Computed values

Calculations on an O atom (bonded to 4 Zn; 2.90 Å from the defect) at an O vacancy holding one H (charge +1; as H on metal; the missing O was bonded to 1 Ga and 2 Zn; nearest metals Zn at 1.8 Å, Ga at 1.8 Å, Ga at 2.8 Å, Zn at 2.9 Å and Zn at 3.4 Å) in amorphous InGaZnO_x (In/Ga/Zn molar ratio 1/3/6) with HSE06 on r2SCAN geometries (remark: such values missed their lab check; a learned potential made the glass; the sign means little, as η is near 1) yield a ¹⁷O QCC (C_Q) of -2.85 MHz.
Calculations on the aqueous cleavage of the Si-O bond of Si(OH)2F-OH by HF2⁻ with NH4⁺ (associative mechanism, 3 additional explicit waters, preformed etchant complex at 1 mol/L) with ωB97M-V/C-PCM//B3LYP-D4 (remark: this method missed its lab check) yield a G_rel of the reactant complex (RC) at 25 °C, with the infinitely separated reactants set to zero of 3.6 kJ mol⁻¹, a free energy of TS1 (Si–F formation with H transfer) relative to the isolated reactants at 25 °C of 30.2 kJ mol⁻¹, a ΔG(INT1, adduct) at 25 °C relative to separated reactants of 9.0 kJ mol⁻¹, a relative free energy at 25 °C of the adduct formed as the second intermediate, with the sum of the isolated reactants set to zero of 21.1 kJ mol⁻¹, a Gibbs free energy change from the isolated reactants to transition state 3 (silicon–oxygen bond scission) at 25 °C of 25.5 kJ mol⁻¹ and a G_rel of the product complex (25 °C, reference: infinitely separated reactants) of -16.1 kJ mol⁻¹.
With r2SCAN on HSE06 geometries, we obtain for a Mn_Hf center in hafnon (hafnium silicate) (charge 0, spin 3/2, about C2v symmetry, nucleus: O with 1 Si at 1.64 Å, 1 Mn at 2.10 Å and 1 Hf at 2.27 Å, 2.1 Å from the atom with the most spin, mean of 2 alike) an oxygen-17 quadrupole coupling constant (QCC) of -4.61 MHz and a spin density integrated over the atom's Voronoi cell of 0.010 electrons.
Calculations on the third transition state in the aqueous cleavage of the Si-Si bond of SiH-Si at a corner of a ten-atom cage cut from silicon and capped with H, as on a (111) face (a cluster model of silicon) by OH⁻ (3 further explicit waters, etchant at 1 mol/L, associative path; at this point: H transfer) with ωB97M-V/SMD//B3LYP-D4 yield an IAO net charge q(Si) of the central atom of 0.71 e and an IAO partial charge of the leaving silicon atom of -0.08 e.
Calculations on the S_N–Li_Ga center in hexagonal gallium nitride (charge 0, spin 1/2, about Cs symmetry, nucleus: N with 3 Ga at 1.94 to 1.97 Å and 1 Li at 2.23 Å, with the most spin) with PBEsol on HSE06 geometries yield a ¹⁴N Fermi contact hyperfine constant of 14.5 MHz, a ¹⁴N anisotropic hyperfine constant b (A∥ = a + 2b) of 22.8 MHz, a ¹⁴N nuclear quadrupole coupling constant of 1.70 MHz and a spin density integrated over the atom's Voronoi cell of 0.494 electrons.
With RPBE//rev-vdW-DF2, we obtain for CH2CHCH2/NiSi2(111) (Si-terminated, Si precoverage 7.8 nm⁻²) (cell cross-section 1.15 nm^2) (remark: the same calculation in rev-vdW-DF2 missed its lab check on clean surfaces; the surface itself rearranges) a ΔE_form (ref. CH4(g) and H2(g)) of 2.94 eV and a ΔΔE_ads vs. clean surface (positive = weaker binding) of -0.23 eV.
Calculations on an O_C center in cubic diamond (carbon) (overall spin moment 1 μB when the defect charge is +1, 0 μB when it is 0) with DD-r2SCAN (remark: the spin is unsure; may be a broken-symmetry spin state) yield an ε(+/0) − E_v of 2.07 eV and an E_c − ε(+/0) of 3.52 eV.
Calculations on the TiN/o-HfO2/TiN stack in short circuit ((001)-oriented Pca2_1 film, Ti-terminated (111) electrodes) (8 cation planes thick, rock-salt TiN strained to fit the film, abrupt single-domain model, polarization counted from cubic fluorite, with 1 O removed for each outermost cation at its top interface, at the top electrode) with PBEsol with a finer k-mesh on r2SCAN+rVV10 geometries (remark: the same calculation in r2SCAN+rVV10 missed its lab check; electrons in the film probably pin an interface's barrier; includes any change in the interface's bonding) yield a change in electron barrier height on polarisation reversal (pointing away from the electrode minus towards it) of 0.80 eV.
With PBEsol on HSE06 geometries, we obtain for the H_i–Y_Zr center in HfZrO4 (HZO) (space group Pc, monoclinic) (polar orthorhombic phase, Hf and Zr in alternate (001) planes, charge +1, spin 1/2, about C1 symmetry, nucleus: O with 2 Hf at 2.06 to 2.33 Å, 1 Zr at 2.20 Å and 1 O at 2.34 Å, 2.34 Å from the atom with the most spin) (remark: a lower, rearranged state exists) an isotropic part of the ¹⁷O hyperfine tensor of -26.0 MHz, a ¹⁷O anisotropic HFCC A_aniso (A∥ = A_iso + 2A_aniso) of -49.6 MHz, an oxygen-17 quadrupole coupling constant (QCC) of -4.62 MHz and a spin density integrated over the atom's Voronoi cell of 0.323 electrons.
With DFT (r2SCAN), we obtain for an O atom (bonded to 3 Ga; 3.06 Å from the defect) at an O vacancy with one H 2.3 Å away (charge -1; as H on metal; the missing O was bonded to 1 In and 3 Ga; the metals nearest to the vacant site are Ga at 1.6 Å, Ga at 1.7 Å, Ga at 2.3 Å, In at 2.7 Å and Ga at 3.3 Å) in amorphous indium-gallium oxide (1:2 In:Ga) (remark: not checked against measurements; a learned potential made the glass; metals trap two of the electrons, and in HSE06 such forms are almost never as stable as charge +1; without the cell's charged background, about 0.2 eV higher per unit of positive charge; with the core hole its sign may differ) an initial-state O 1s core-level shift (CLS) from the mean O binding energy in the defect-free film of -0.30 eV and a change in the atom's initial-state O 1s binding energy on introducing the defect of -0.11 eV.
Calculations on Ga/Y co-substituted wurtzite AlN with cation-site fractions of 12.5% Ga and 12.5% Y (unstressed, one Al36Ga6Y6N48 SQS, uniform polarity inversion across the flat-layer hexagonal state) with DFT-LDA yield a P_s along c (ΔP/2) of 126.1 μC/cm2.
Calculations on PtAl2 (platinum dialuminide) (space group Fm-3m, cubic) (CaF2-type, (100) biaxial tension, equal in-plane strains, zero out-of-plane normal stress) with DFT (r2SCAN) (remark: past the first instability in r2SCAN) yield a mean in-plane Cauchy stress at a biaxial strain of 12% of 18.5 GPa, a mean in-plane Cauchy stress at a biaxial strain of 14% of 20.1 GPa, a mean in-plane Cauchy stress at a biaxial strain of 16% of 21.5 GPa, a mean in-plane Cauchy stress at a biaxial strain of 18% of 22.6 GPa, a mean in-plane Cauchy stress at a biaxial strain of 20% of 23.4 GPa and a mean in-plane Cauchy stress at a biaxial strain of 22% of 23.8 GPa.
Calculations on Mo on Si's site in 4H-SiC (space group P63mc) (4H polytype, charge -1, spin 3/2, on the quasi-cubic site of Si, about Cs symmetry, nucleus: Si with 4 C at 1.85 to 1.89 Å, 3.11 Å from the atom with the most spin, mean of 2 alike) with PBEsol on HSE06 geometries yield a spin density integrated over the atom's Voronoi cell of 0.035 electrons.
Calculations on an O atom (bonded to 2 In and 2 Zn; 3.75 Å from the defect) at interstitial H (charge -1; as H on metal; nearest metals Ga at 1.6 Å, Zn at 1.8 Å, Ga at 2.9 Å, Ga at 3.2 Å and In at 3.4 Å) in amorphous InGaZnO_x (In/Ga/Zn molar ratio 3/2/1) with DFT (r2SCAN) (remark: such values missed their lab check; a learned potential made the glass; usually not the lowest form at this charge) yield a ¹⁷O QCC (C_Q) of -2.27 MHz and a η (EFG) of 0.21.
With LAK on r2SCAN geometries, we obtain for an O atom (bonded to 1 Ga and 2 Zn; 2.96 Å from the defect) at interstitial H (charge -1; as a hydroxyl; nearest metals Ga at 2.4 Å, Zn at 2.5 Å, Zn at 2.6 Å, Zn at 2.6 Å and Ga at 2.7 Å) in amorphous gallium-zinc oxide (2:1 Ga:Zn) (remark: such values missed their lab check; a learned potential made the glass; metals trap two of the electrons; includes a lasting rearrangement of the glass) a ¹⁷O QCC (C_Q) of 4.67 MHz.
Calculations on the reaction 2 Ru(Me-amd)2(CO)2(g) + 3/2 Si2H6(g) → Ru2Si3(s) + 4 CH3NCCH2(g) + 4 HCN(g) + 4 CO(g) + 21/2 H2(g) (Me-amd: N,N'-dimethylacetamidinate) with optB88-vdW//rev-vdW-DF2 (remark: this method missed its lab check, putting depositions too far uphill) yield a reaction energy (electronic) of 14.35 eV, a Δ_rG at 200 °C, p_i = 1 bar for every gas of -0.46 eV, a Δ_rG at 300 °C, p_i = 1 bar for every gas of -3.05 eV and a Δ_rG at 400 °C, p_i = 1 bar for every gas of -5.66 eV.
Calculations on Ta_5 cluster on the clean RuAl(110) surface (lowest-energy isomer identified, without surface reaction) with DFT (PBEsol) (remark: the same calculation in r2SCAN+rVV10 missed its lab check) yield a per-atom dissociation energy of the supported cluster into isolated adatoms of -0.04 eV, a single-atom removal energy, referenced to an isolated adatom on the surface of 0.25 eV, an E_f/atom, referenced to the bulk metal of 0.71 eV, an E_b = (E_slab + n E_atom − E_cluster/slab)/n of 8.22 eV and a dissociation energy into adsorbed 3-atom and 2-atom clusters of 0.85 eV.
Calculations on the aqueous cleavage of the Si-N bond of Si(NH2)2(OH)-NHSiH3 (a cluster model of silicon nitride) by acid hydrolysis with H3O⁺ (4 further explicit waters, etchant at 1 mol/L, associative path) with ωB97M-V/C-PCM//B3LYP-D4 (remark: this method missed its lab check) yield a G(INT4, adduct) − G(separated reactants) at 25 °C of -32.7 kJ mol⁻¹, a Gibbs energy at 25 °C of transition state 5 (3 hydrogen transfers) with respect to the infinitely separated reactants of -3.4 kJ mol⁻¹, a Gibbs energy change from the separated reactants to the fifth intermediate (adduct) at 25 °C of -73.9 kJ mol⁻¹, a Gibbs energy of the sixth activated complex (Si-N cleavage) minus the summed Gibbs energies of the isolated reactants at 25 °C of -45.4 kJ mol⁻¹ and a G_rel of the product complex (25 °C, reference: infinitely separated reactants) of -114.3 kJ mol⁻¹.
Calculations on an ordered monolayer of the carboxylic acid C13H23F3O2 (R-COOH → RCOO* + ½ H2, R = 12,12,12-trifluorododecyl) on bare NiAl(110) surface (grafting density 3.46 molecules/nm², 2 per simulation cell) with rev-vdW-DF2 (remark: this kind of calculation missed its lab check; such tilts were far too large) yield an average inclination of the tails to the substrate normal of 51 degrees.
With DFT (PBEsol), we obtain for Cl occupying an interfacial Si site in the coincidence-matched Si-terminated NiSi2(111)/Ta-terminated WC-type TaN(0001) heterostructure (0.88 nm² of interface per solute atom, surface cell ratio 7:12, relative rotation 10.9°, residual TaN strain -1% / -1%) (remark: the same calculation in r2SCAN missed its lab check; an idealized interface, with no sites tried inside the TaN; the conductor would break within itself first) a change in Griffith work of interfacial separation per solute atom (Rice-Wang, negative if embrittling), solute on the NiSi2 fracture surface of -1.72 eV.
Calculations on Mn substituting for Si at the Σ9 (221)[1-10] symmetric tilt grain boundary in fluorite CoSi2 (2.36 solute atoms per nm²) with r2SCAN + Landauer transport (remark: this method missed its lab check on pure metals' clean boundaries; what a magnetic solute adds depends strongly on the functional; may not be converged) yield an AR_↑ of 6.36 fΩ m² and a RA of the spin-down channel alone of 6.60 fΩ m².
Calculations on the Sn_Hf–Ca_Hf center in monoclinic hafnium oxide (space group P21/c, monoclinic) (charge -1, spin 1/2, about C1 symmetry, nucleus: Hf with 7 O at 1.98 to 2.32 Å, 2.09 Å from the atom with the most spin) with DD-PBE0 on HSE06 geometries (remark: this charge is never the stable one; the isotropic part lacks core polarization) yield an A_iso(¹⁷⁷Hf) of -23.4 MHz and a dipolar ¹⁷⁷Hf hyperfine coupling constant T (A∥ = a_iso + 2T) of 0.93 MHz.
With PBEsol ΔSCF on r2SCAN+rVV10 geometries, we obtain for a surface Zn atom (bonded to 2 O and 2 F, and to O of the adsorbate; 2.6 Å below the adsorbate-free surface's top heavy atom) beside reacted hexafluoroacetylacetone (enol) (split into C5HF6O2 (on Zn) and H (on O)) on wurtzite ZnO(10-10) face after fluorination to 11.9 F atoms per nm² (adsorbed at an areal density of 0.75/nm²) (remark: its lab check passed, but had no case like this; the surface is metastable, as it has a lower form; its calibration, in a metal, may not carry over; other products may be lower) a Zn 2p3/2 BE (vs. E_vac of the adsorbate-free surface, one-point calibration to experiment) of 1028.35 eV.
Calculations on an ordered alloy with Sb substituting for 1 of 8 P atoms in InP (indium phosphide) (space group F-43m, cubic) (neutral In8P7Sb supercell, space group F-43m, uniaxial tension along [111], all other stress components relaxed) with DFT (r2SCAN) yield a ΔV/V_0 at 1% tensile strain of 0.5 %, a ΔV/V_0 at 2.5% tensile strain of 1.4 %, a ΔV/V_0 at 5% tensile strain of 2.9 %, a ΔV/V_0 at 7.5% tensile strain of 4.5 %, a ΔV/V_0 at 10% tensile strain of 6.4 % and a ΔV/V_0 at 12.5% tensile strain of 8.3 %.